Q: What does r²SCAN give for a (11-20) slab of C2Hf3NbSi2 [P3m1] (8.0 Å film)?
A: The work function φ is 3.47 eV.